compound, system, theory, remark, "barrier to diffusion (highest point of the easiest path through the glass, relative to the lowest site, median over 5 cells) [eV]"
LaAlO3 in the amorphous state, one Ar atom, PBE0-D3(BJ) on r2SCAN+rVV10 geometries, "not checked against measurements; a learned potential made the glass; in some cells one of the path's saddles is unconfirmed, so the barrier may be too low, or counted from a lower form of the glass, or a structure isn't fully relaxed", 2.44